Ni2ZrGeN4 in Cm by GGA-PBEsol => mean distance between the nickel site and the 3 closest atoms 1.850 Å